First-principles data

| crystal | space group | system | method | result | measured |
|---|---|---|---|---|---|
| Mn2BiSb | P-6m2 | transition: Curie | PBE linear response | Weiss constant θ from linear-response Jij 733 K; magnon bandwidth from linear-response theory 163 meV | - |
| GaMn3As | No. 129 | transition: Néel | r2SCAN linear response | Weiss constant θ from linear-response Jij -635 K | - |
| RuCrBa2O6 | No. 164 | transition: Néel | r2SCAN linear response | Weiss constant θ from linear-response Jij -812 K | - |
| Fe5Li3S8 | No. 81 | transition: Curie | r2SCAN linear response | Weiss constant θ from linear-response Jij -1174 K; magnon bandwidth from linear-response theory 194 meV; spin-wave stiffness D from linear response 2000 meV Å² | - |
| CoFe2O4 | Imma | transition: Curie | r2SCAN linear response | Weiss constant θ from linear-response Jij -959 K; magnon bandwidth from linear-response theory 166 meV; spin-wave stiffness D from linear response 1001 meV Å² | CoFe2O4 (inverse spinel, Fd-3m): Curie-Weiss temperature = 812 K |
| perovskite NiKF3 | - | transition: Néel | r2SCAN linear response | Weiss constant θ from linear-response Jij -414 K; magnon bandwidth from linear-response theory 112 meV; magnon velocity from linear response 39.2 km/s | Curie-Weiss temperature = -851 K (fit above 650 K) |
| MoVSr2O6 | No. 87 | transition: Néel | PBE+U linear response | Weiss constant θ from linear-response Jij -159 K | - |
| ilmenite-type VMnO3 | No. 2 | transition: Néel | r2SCAN linear response | Weiss constant θ from linear-response Jij -155 K | Curie-Weiss temperature = -430 K (ilmenite type (VMnO3 I), Curie-Weiss fit above 100 K, sample not entirely pure) |
| MnCs4PF3 | No. 129 | transition: Néel | r2SCAN linear response | Weiss constant θ from linear-response Jij -2106 K; magnon bandwidth from linear-response theory 126 meV | - |
| CrZnHgCl4 | No. 82 | transition: Néel | r2SCAN linear response | Weiss constant θ from linear-response Jij -267 K | - |
| MnLa2As2Se | No. 59 | transition: Néel | r2SCAN linear response | Weiss constant θ from linear-response Jij -1566 K; magnon bandwidth from linear-response theory 128 meV; magnon velocity from linear response 41.7 km/s | - |
| ReVCl6 | No. 146 | transition: Néel | PBE+U linear response | Weiss constant θ from linear-response Jij -372 K; magnon bandwidth from linear-response theory 66 meV; magnon velocity from linear response 24.6 km/s | - |
| MnLiCsO3 | No. 51 | transition: Néel | r2SCAN linear response | Weiss constant θ from linear-response Jij -448 K; magnon bandwidth from linear-response theory 87 meV; magnon velocity from linear response 32.8 km/s | - |
| IrFe2Si | No. 216 | transition: Curie | PBE linear response | Weiss constant θ from linear-response Jij 1129 K; magnon bandwidth from linear-response theory 600 meV; spin-wave stiffness D from linear response 544 meV Å² | - |
| Ru2BaO5F2 | No. 5 | transition: Néel | r2SCAN linear response | Weiss constant θ from linear-response Jij -1107 K | - |
| Co2BeRb2Se4 | No. 134 | transition: Néel | r2SCAN linear response | Weiss constant θ from linear-response Jij -358 K; magnon bandwidth from linear-response theory 74 meV; magnon velocity from linear response 31.7 km/s | - |
| Mn2LiGe | No. 63 | transition: Néel | PBE linear response | Weiss constant θ from linear-response Jij -420 K; magnon bandwidth from linear-response theory 200 meV; magnon velocity from linear response 57.8 km/s | - |
| OsFeBa3O7 | No. 107 | transition: Néel | r2SCAN linear response | Weiss constant θ from linear-response Jij -671 K; magnon bandwidth from linear-response theory 176 meV; magnon velocity from linear response 46.7 km/s | - |
| ordered MnSe0.5S0.5 | No. 187 | transition: Néel | r2SCAN linear response | Weiss constant θ from linear-response Jij -872 K; magnon bandwidth from linear-response theory 79 meV; magnon velocity from linear response 37.1 km/s | - |
| PdFe2BaO5 | No. 51 | transition: Néel | r2SCAN linear response | Weiss constant θ from linear-response Jij -1291 K; magnon bandwidth from linear-response theory 142 meV; magnon velocity from linear response 56.0 km/s | - |
| CoNiSe2 | No. 164 | transition: Curie | r2SCAN linear response | Weiss constant θ from linear-response Jij 249 K; magnon bandwidth from linear-response theory 88 meV; spin-wave stiffness D from linear response 627 meV Å² | - |
| Ta3MnFe2 | P4/mmm | transition: Curie | r2SCAN linear response | Weiss constant θ from linear-response Jij 525 K; magnon bandwidth from linear-response theory 464 meV; spin-wave stiffness D from linear response 987 meV Å² | - |
| FeF2 | No. 141 | - | r2SCAN linear response | Weiss constant θ from linear-response Jij -353 K | FeF2 (phase not stated): Curie-Weiss temperature = -117 K (body-centred tetragonal magnetic ion lattice) |
| Fe4Cu2Tl4O9 | No. 2 | transition: Néel | PBE+U linear response | Weiss constant θ from linear-response Jij -1087 K; magnon bandwidth from linear-response theory 143 meV; magnon velocity from linear response 35.0 km/s | - |